At the DFT (r2SCAN) level, an O atom (bonded to 2 Ga and 1 Zn; 2.70 Å from the defect) at interstitial H (charge -1; as a hydroxyl; nearest metals Ga at 2.4 Å, In at 2.6 Å, Ga at 2.7 Å, Ga at 2.9 Å and Zn at 3.1 Å) in a-InGaZnO₄ (cooling rate 3 K/ps) (remark: such values missed their lab check; a learned potential made the glass; metals trap two of the electrons, and in HSE06 such forms are almost never as stable as charge +1) shows a quadrupole coupling C_Q of ¹⁷O of -5.43 MHz and a field-gradient asymmetry η of 0.25.